Computed values

Q: What does HSE06 give for a (001)-oriented NiVO4 surface (space group C2/m, no. 12) (slab thickness = 18.0 Å) (remark: doubtful)?
A: The theoretical band gap is 0.92 eV.